Computed values

## C54 TiSi2(001) under a thin melt-quenched SiO2 layer, layer of 38 atoms per nm², mean of 2 samples, 157 Å² surface cell, with a the shortest axis and c the longest
PBEsol + Boltzmann transport results
remark: the same calculation in r2SCAN missed its lab check on pure metals; a learned potential made the layer; the bare face reconstructs in this cell
surface diffuseness 1 − p (0 = fully specular): 0.731
one surface's contribution to (ρ − ρ$_{0}$)d in a thick film, averaged over all current directions: 12.06 μΩ cm nm
(ρ − ρ$_{bulk}$)·d per surface of a thick film, current parallel to [100]: 13.46 μΩ cm nm
(ρ − ρ$_{bulk}$)·d per surface of a thick film, current parallel to [010]: 10.65 μΩ cm nm

## hcp Ru(11$\bar{2}$0) dosed at random with O to 7.5 atoms/nm² and then annealed, 2 structures sampled and averaged, surface repeat unit of 80 Å²
LAK + Boltzmann transport results
remark: the same calculation in r2SCAN missed its lab check
surface diffuseness 1 − p (0 = fully specular): 0.830
one surface's contribution to (ρ − ρ$_{0}$)d in a thick film, averaged over all current directions: 6.37 μΩ cm nm
(ρ − ρ$_{bulk}$)·d per surface of a thick film, current parallel to [0001]: 3.49 μΩ cm nm
(ρ − ρ$_{bulk}$)·d per surface of a thick film, current parallel to [1$\bar{1}$00]: 9.25 μΩ cm nm

## C54 TiSi2(001) roughened by 0.5 monolayer of its own atoms on random lattice sites, mean of 2 samples, 157 Å² surface cell, with a the shortest axis and c the longest
r2SCAN + Boltzmann transport results
remark: this method missed its lab check on pure metals; the bare face reconstructs in this cell
surface diffuseness 1 − p (0 = fully specular): 0.774
one surface's contribution to (ρ − ρ$_{0}$)d in a thick film, averaged over all current directions: 12.72 μΩ cm nm
(ρ − ρ$_{bulk}$)·d per surface of a thick film, current parallel to [100]: 14.74 μΩ cm nm
(ρ − ρ$_{bulk}$)·d per surface of a thick film, current parallel to [010]: 10.69 μΩ cm nm

## bcc W(110) with one adsorbed W atom per cell, surface cell area 114 Å²
PBEsol + Boltzmann transport results
remark: the same calculation in r2SCAN missed its lab check
surface diffuseness 1 − p (0 = fully specular): 0.371
one surface's contribution to (ρ − ρ$_{0}$)d in a thick film, averaged over all current directions: 4.98 μΩ cm nm
(ρ − ρ$_{bulk}$)·d per surface of a thick film, current parallel to [001]: 5.97 μΩ cm nm
(ρ − ρ$_{bulk}$)·d per surface of a thick film, current parallel to [1$\bar{1}$0]: 3.99 μΩ cm nm
cross section for diffuse scattering per defect: 35.4 Å²
ρt (defective) − ρt (clean), scaled to an areal defect density of 1 nm⁻²: 4.75 μΩ cm nm

## CsCl-type IrAl(110) carrying a lone C adsorbate in every surface cell, surface cell area 101 Å²
LAK + Boltzmann transport results
remark: the same calculation in r2SCAN missed its lab check on pure metals; a wider cell would probably scatter more
surface diffuseness 1 − p (0 = fully specular): 0.328
one surface's contribution to (ρ − ρ$_{0}$)d in a thick film, averaged over all current directions: 16.03 μΩ cm nm
(ρ − ρ$_{bulk}$)·d per surface of a thick film, current parallel to [001]: 6.85 μΩ cm nm
(ρ − ρ$_{bulk}$)·d per surface of a thick film, current parallel to [1$\bar{1}$0]: 25.48 μΩ cm nm
cross section for diffuse scattering per defect: 4.4 Å²
ρt (defective) − ρt (clean), scaled to an areal defect density of 1 nm⁻²: 2.16 μΩ cm nm

## CsCl-type NiAl(110) carrying a lone Si adsorbate in every surface cell, surface cell area 93 Å²
r2SCAN + Boltzmann transport results
remark: this method missed its lab check on pure metals
surface diffuseness 1 − p (0 = fully specular): 0.554
one surface's contribution to (ρ − ρ$_{0}$)d in a thick film, averaged over all current directions: 7.67 μΩ cm nm
(ρ − ρ$_{bulk}$)·d per surface of a thick film, current parallel to [001]: 5.45 μΩ cm nm
(ρ − ρ$_{bulk}$)·d per surface of a thick film, current parallel to [1$\bar{1}$0]: 9.90 μΩ cm nm
cross section for diffuse scattering per defect: 32.4 Å²
ρt (defective) − ρt (clean), scaled to an areal defect density of 1 nm⁻²: 4.49 μΩ cm nm

## Si-terminated fluorite-type CoSi$_{2}$(111) with one S adatom per surface cell, slab cut with (Co) as the second layer, 0.77 Å beneath the top one, surface area per cell 147 Å²
PBEsol + Boltzmann transport results
remark: the same calculation in r2SCAN missed its lab check on pure metals
surface diffuseness 1 − p (0 = fully specular): 0.582
surface-scattering contribution to the resistivity–thickness product per surface, thick-film limit: 10.82 μΩ cm nm
cross section for diffuse scattering per defect: 36.4 Å²
ρt (defective) − ρt (clean), scaled to an areal defect density of 1 nm⁻²: 6.77 μΩ cm nm

## C2/m CuAl(001), Cu termination, smooth bare surface, cut with its top layer 1.33 Å above the next (Al/Cu) layer, primitive surface cell, cell with β = 125°
LAK + Boltzmann transport results
remark: the same calculation in r2SCAN missed its lab check on pure metals
surface diffuseness 1 − p (0 = fully specular): 0.445
one surface's contribution to (ρ − ρ$_{0}$)d in a thick film, averaged over all current directions: 10.45 μΩ cm nm
(ρ − ρ$_{bulk}$)·d per surface of a thick film, current parallel to [010]: 5.04 μΩ cm nm
(ρ − ρ$_{bulk}$)·d per surface of a thick film, current parallel to [100]: 15.90 μΩ cm nm
surface diffuseness 1 − p of the unrelaxed structure (0 = fully specular): 0.438
Δρ·d per surface, thick-film limit, p = 0: 23.50 μΩ cm nm